At the transition-state theory on r2SCAN+rVV10 (no better than guessing on published processes) level, the initial uptake of MoCl5 after the inhibitor (dimethylamino)trimethylsilane (100 Pa; a full layer wherever it stays) on bare Ru(0001) versus amorphous SiO2 with 4.1 OH per nm² (precursor at 10 Pa) (remark: this method missed its lab check on sticking probabilities; first steps on ideal surfaces, not a film's selectivity; one patch of a glass that a learned potential made; the slab has a lower form; this approach missed its lab check on selectivity; uptake on Ru(0001) may be too high) shows a base-10 logarithm of the uptake rate on Ru(0001) relative to SiO₂ at 250 °C of 16.2.